Simulation summary

hexagonal Sn3Ni2RhSc3 (No. 189), (10-10) surface, film thickness 6.3 Å by hybrid DFT (HSE06) -> DOS within ~0.2 eV of E_F 0.452 states/eV per atom
PdGa3Sn (P21/m), (010) surface, 5.8 Å film by DFT (PBEsol) (remark: doubtful) -> DOS within ~0.2 eV of E_F 0.382 states/eV per atom
monoclinic Ni8Pt2Fe (No. 12), (100) surface, film thickness 12.3 Å by hybrid DFT (HSE06) (remark: doubtful: the cells may be in different spin or electronic states, so their differences needn't come from the stated change) -> DOS within ~0.2 eV of E_F 0.234 states/eV per atom, spin polarization around the Fermi energy 1.68 %, max. atomic spin moment m_s 3.426 Bohr magnetons
EuCu2Si2 (I4/mmm), (100) surface, 4.0 Å film by DFT (PBEsol) -> DOS within ~0.2 eV of E_F 1.375 states/eV per atom, spin polarization around the Fermi energy 56.21 %, max. atomic spin moment m_s 6.586 Bohr magnetons
Mo2Ti3, (0001) thin film, film thickness ~9 Å, {111}-oriented with respect to the parent cubic axes, V in place of the outermost Ti by DFT (PBEsol) -> DOS within ~0.2 eV of E_F 1.171 states/eV per atom, spin polarization around the Fermi energy -1.42 %, max. atomic spin moment m_s 0.915 Bohr magnetons
WMoC2 (Imm2), (100) surface, 7.2 Å film by EV93 (remark: doubtful) -> DOS within ~0.2 eV of E_F 0.393 states/eV per atom
tetragonal ZnCrZr2 (No. 123), (110) surface, film thickness 4.6 Å by BEEF-vdW -> DOS within ~0.2 eV of E_F 1.085 states/eV per atom, spin polarization around the Fermi energy -19.34 %, max. atomic spin moment m_s 2.459 Bohr magnetons
NpTe (Pm-3m) by MVS -> DOS within ~0.2 eV of E_F 0.323 states/eV per atom, Fermi velocity averaged over the Fermi surface 6.975 10⁵ m/s, spin polarization around the Fermi energy -11.52 %, max. atomic spin moment m_s 4.251 Bohr magnetons
tetragonal Hf3P (No. 82), (100) surface, film thickness 10.6 Å by optB88-vdW -> DOS within ~0.2 eV of E_F 0.847 states/eV per atom
tetragonal AuRuTi2 (No. 123), (110) surface, film thickness 10.7 Å by r²SCAN+SOC (remark: doubtful) -> DOS within ~0.2 eV of E_F 0.918 states/eV per atom
LaCa4Se5, (001) thin film, film thickness ~15 Å, {100}-oriented with respect to the parent cubic axes, Mg in place of the outermost Ca by HSEsol+SOC -> DOS within ~0.2 eV of E_F 0.156 states/eV per atom
hexagonal Ag2Ti (No. 191) by optB86b-vdW -> DOS within ~0.2 eV of E_F 0.881 states/eV per atom, Fermi velocity averaged over the Fermi surface 3.681 10⁵ m/s
hexagonal CaBa3 (No. 187), (11-20) surface, film thickness 8.4 Å by DFT (PBEsol) (remark: doubtful: a label or description may not fit the structure that was computed) -> DOS within ~0.2 eV of E_F 1.569 states/eV per atom
SrIrNiZn, (11-20) film, about 8 Å thick by vdW-DF2 -> DOS within ~0.2 eV of E_F 0.748 states/eV per atom
CoAuIn2Sb2, (11-20) thin film, ca. 9 Å thick, in the ordered crystal's own setting, outermost In sites occupied by Ag by hybrid DFT (HSE06) -> DOS within ~0.2 eV of E_F 0.290 states/eV per atom, spin polarization around the Fermi energy 2.54 %, max. atomic spin moment m_s 1.956 Bohr magnetons
tetragonal IrMn2Hf3 (No. 123), (101) surface, film thickness 12.0 Å by hybrid DFT (HSE06) -> DOS within ~0.2 eV of E_F 0.228 states/eV per atom, spin polarization around the Fermi energy 22.28 %, max. atomic spin moment m_s 4.453 Bohr magnetons
hexagonal AlTi2 (No. 189) by DFT (LDA) -> DOS within ~0.2 eV of E_F 0.742 states/eV per atom
tetragonal AlCuCa (No. 139) by optB86b-vdW -> DOS within ~0.2 eV of E_F 0.364 states/eV per atom
orthorhombic CuAu3 (No. 47), (110) surface, film thickness 8.1 Å by DFT (LDA) -> DOS within ~0.2 eV of E_F 0.363 states/eV per atom
tetragonal AlAu4Y5 (No. 123) by r²SCAN+SOC -> DOS within ~0.2 eV of E_F 0.495 states/eV per atom
tetragonal Al3Zn (No. 123), (110) surface, film thickness 10.0 Å by LDA (VWN) (remark: doubtful) -> DOS within ~0.2 eV of E_F 0.345 states/eV per atom
monoclinic GaNi4Ta (No. 12), (100) surface, film thickness 8.5 Å by HISS -> DOS within ~0.2 eV of E_F 0.367 states/eV per atom
tetragonal Nb6Ta (No. 139), (100) surface, film thickness 6.5 Å by DFT (PBEsol) (remark: doubtful: the cells may differ in a second way, such as a distortion that only some of them made, so their differences needn't come from the stated change) -> DOS within ~0.2 eV of E_F 1.326 states/eV per atom
tetragonal AlRh2Ta (No. 139) by DFT (r2SCAN) -> DOS within ~0.2 eV of E_F 0.398 states/eV per atom, Fermi velocity averaged over the Fermi surface 3.561 10⁵ m/s
tetragonal Cu2AgMg (No. 119) by MGGAC -> DOS within ~0.2 eV of E_F 0.288 states/eV per atom, Fermi velocity averaged over the Fermi surface 11.91 10⁵ m/s
IrRh3 (Pm-3m), (111) surface, 6.6 Å film by DFT (PBEsol) -> DOS within ~0.2 eV of E_F 1.632 states/eV per atom
Y5InTe4, (001) film, about 9 Å thick (on the ordered crystal's own axes) by DFT (PBEsol) -> DOS within ~0.2 eV of E_F 0.436 states/eV per atom
Mg4YPt5 (P4/mmm), (110) surface, 9.4 Å film by rev-vdW-DF2 -> DOS within ~0.2 eV of E_F 0.243 states/eV per atom
Nb2Co2In (P4/mbm), (101) surface, 4.2 Å film by DFT (r2SCAN) -> DOS within ~0.2 eV of E_F 0.879 states/eV per atom
orthorhombic Bi2La3Te (No. 71), (010) surface, film thickness 9.8 Å by optPBE-vdW (remark: doubtful) -> DOS within ~0.2 eV of E_F 0.421 states/eV per atom
Ni2Cu2Al3 (R3m), (11-20) surface, 4.0 Å film by AM05 -> DOS within ~0.2 eV of E_F 0.904 states/eV per atom
tetragonal V3P (No. 82), (110) surface, film thickness 13.1 Å by optB88-vdW -> DOS within ~0.2 eV of E_F 0.966 states/eV per atom